Calculated properties

With RPBE//r²SCAN+rVV10, we obtain for the reaction C (second layer) + Si (top layer) → C (top layer) + Si (second layer) (direct exchange between the top two layers; the two bonded atoms swap places directly, with no adatom or vacancy to help) on Cl-covered Si(001)-2×1, strained by −1.5% in its plane (2.29 nm² cell) (remark: not checked against measurements) a reverse barrier (largest rise from a minimum to a saddle) of 2.07 eV.

Calculations on a surface Ga atom (bonded to 3 As, and to F of the adsorbate; 0.3 Å below the adsorbate-free surface's top heavy atom) beside the adsorbed product of the step WF6 → WF5* + F* on bare GaAs(110) (coverage 0.74 per nm²) with HSE06 ΔSCF on r²SCAN+rVV10 geometries (remark: its lab check passed, but had no case like this; the product may have lower forms; less sure, as electrons probably drifted into a level that the hole pulls down) yield a Ga 2p3/2 CLS relative to the substrate component of 0.03 eV.